## SiH2Cl2* dissociation to SiHCl2* and H* on CH3-precovered (10.3 nm⁻²), Si-terminated C54-TiSi2(111), slab area 1.36 × 10⁻¹⁴ cm² per cell
harmonic transition-state theory on RPBE//rev-vdW-DF2 results
remark: the layer has a lower arrangement that the search missed; the surface itself rearranges; counts from the reactant's rearranged layer; may include a further rebuilding of the surface; the barrier may be too low, as DFT didn't follow the whole path
log10 of the reactive sticking coefficient at 300 °C, neglecting site blocking by the layer: -26.0

## silicon carbide (SiC) in No. 186, He interstitial at the Si-core 30° basal Shockley partial dislocation, 4H polytype, Burgers vector 1/3⟨1-100⟩, line along ⟨11-20⟩, glide plane (0001), core structure: glide set, with its core atoms paired along the line, one defect per 12.3 Å of line
r2SCAN results
d_NN(He) at the dislocation core, q = 0: 2.11 Å
q_Löwdin(He) at the dislocation core, defect charge q = 0: 0.06 e
distance of the lowest-energy site from the dislocation core centre, charge state 0: 0.8 Å
percentage excess in Voronoi volume, in the pristine core, at its preferred site in charge state 0: 6.3 %

## a-InZnO (In:Zn = 5:1), In atom (bonded to 5 O; to 6 O without the defect; 2.29 Å from the defect) at an O vacancy (charge +2; the missing O was bonded to 3 In; nearest metals In at 2.3 Å, In at 2.4 Å, In at 2.4 Å, In at 3.2 Å and In at 3.5 Å)
LAK on r2SCAN geometries results
remark: such values missed their lab check, which had only other elements; a learned potential made the glass
¹¹⁵In nuclear quadrupole coupling constant (C_Q): 303 MHz

## S on C's site with added H near the interface of SiO2 on 4H-SiC(11-20), 2.2 Å into the 4H-SiC from interface 1
r2SCAN results
remark: one site in one model; one charge is only metastable; includes a wider rearrangement of the stack; the same calculation in HSE06 missed its lab check
+2/+1 CTL referenced to the 4H-SiC VBM: -0.15 eV

## SiO2(101) (α-cristobalite, 4.9 single silanols/nm²), band of the symmetric Mo-Cl stretch of Cl bonded to Mo (mixed with the skeletal bend at Mo bonded to two Cl and three O; torsion of OH bonded to Si; one mode per cell) at the reacting site after the step O-MoOCl3* + H2O → O-MoOCl2(OH)* + HCl (earlier: MoOCl4 binds at O-H and loses Cl as HCl), computational cell 1.6 nm² in area
r2SCAN+rVV10 results
remark: the product may have lower forms; less sure, as it couples to atoms that were held
contrib. of named motion to band: 53 %

## Mn_Mo–H_ad complex in free-standing monolayer 2H-MoSe2
HSE06 results
favoured charge state q for E_F in the middle of the gap: 0.00 e
maximum stable charge state: 1 e
smallest stable q (signed): -1 e

## cassiterite (stannic oxide), pair made of Al at the Sn position and Al at the Sn position (Al_Sn–Al_Sn), charge -1, spin 1/2, about Cs symmetry, nucleus: Sn with 6 O at 2.04 to 2.21 Å, 2.21 Å from the atom with the most spin
r2SCAN on HSE06 geometries results
site spin magnetisation (Voronoi-cell integration): -0.007 electrons

## β-silicon nitride in No. 176, pair made of Ge at the Si position and P at the Si position (Ge_Si–P_Si), total magnetic moment 0 μB for q = +1 and 1 μB for q = 0
DD-r2SCAN results
remark: one charge is never the lowest (negative U); such barriers missed their lab check, and real ones can be far lower
Marcus electron-capture barrier, q = +1: 0.02 eV
hole capture barrier from Marcus theory (initial charge state 0): 2.46 eV

## OH/H-terminated Si0.5Ge0.5(100) (OH on Si and H on Ge of each dimer, alternating sides along the row), surface Ge atom (bonded to H and 2 Ge, and to Zn of the adsorbate; 1.4 Å below the adsorbate-free surface's top heavy atom) beside reacted ZnEt2 (split into C2H5Zn (on Ge and O) and C2H5 (on Si)), at a coverage of 0.82/nm²
HSE06 ΔSCF on r2SCAN+rVV10 geometries results
remark: its lab check passed, but had no case like this; one random arrangement of the alloy; a 3p hole stands in for the 3d one; other products may be lower
Ge 3d5/2 binding energy (referenced to the vacuum level of the adsorbate-free surface, calibrated to one measured line): 33.35 eV
Ge 3d5/2 chemical shift referenced to the substrate's own Ge 3d5/2 line: -0.07 eV

## SrZrO3 perovskite (1 Mg_Zr + 1 O vacancy per 8 f.u.), lowest-energy config. found, stress = 0, SG P1, pseudocubic a ≤ b ≤ c, single domain, 0 K, const. strain
r2SCAN+rVV10 with PBEsol's Born charges and ε∞ results
remark: this method missed its lab check
lowest principal value of the static dielectric constant κ: 24.5
middle principal value of the diagonalised static permittivity tensor: 29.0
ε_static (largest eigenvalue): 33.8

## bare zinc-blende ZnS(110), O atom (bonded to H and C; donating an H bond to S) of intact adsorbed acetic acid, at a coverage of 0.82/nm²
HSE06 ΔSCF on r2SCAN+rVV10 geometries results
remark: not checked against measurements
O 1s core-electron binding energy shift (ΔCEBE) relative to the O with bonded neighbours H and C in AcOH vapour: -0.71 eV

## B-niobium(V) oxide, Ba at the Nb position (Ba_Nb)
DD-RSH-CAM results
shortest Ba–O bond length, q = +3: 2.50 Å
off-center distance of the Ba dopant, charge state +3: 0.58 Å
shortest Ba–O bond length, q = +1: 2.44 Å
off-center distance of the Ba dopant, charge state +1: 0.62 Å
shortest Ba–O bond length, q = 0: 2.44 Å
off-center distance of the Ba dopant, charge state 0: 0.57 Å

## surface reaction RhCl(CO)2_ads → Rh(CO)2_ads + Cl_ads on Rh(211) with 7.5 × 10¹⁴ cm⁻² of preadsorbed O, slab area 1.07 × 10⁻¹⁴ cm² per cell
r2SCAN+rVV10//rev-vdW-DF2 results
remark: the same calculation in rev-vdW-DF2 missed its lab check on clean surfaces' barriers; the barrier may be too high, as the path starts above the reactants' lowest state; the layer rearranges into a higher form than its reference, and a lower one may exist; the slab's lower magnetic state isn't used
transition-state energy relative to the gas-phase reactant: -3.02 eV

## HZO (HfZrO4) in No. 7, pair made of Si at the Hf position and an O self-interstitial (Si_Hf–O_i), polar orthorhombic phase, Hf and Zr in alternate (001) planes, charge +1, spin 1/2, about C1 symmetry, nucleus: Hf with 7 O at 2.02 to 2.28 Å, 3.1 Å from the atom with the most spin
PBEsol on HSE06 geometries results
remark: this charge is never the stable one
site spin magnetisation (Voronoi-cell integration): 0.011 electrons

## decomposition of surface-bound CH2ICH to surface-bound CH2CH and iodine adatom on W(110)
RPBE//rev-vdW-DF2 results
remark: not checked against measurements
ΔE_r (each adsorbed species calculated separately): -2.36 eV

## gaseous Sb(OH)(OiPr)2, name: hydroxodiisopropoxoantimony
G0W0@ωB97X-D3(BJ)//ωB97X-D3(BJ) results
binding energy of occupied level 1 counted down from the HOMO, degenerate levels counted once: 9.8 eV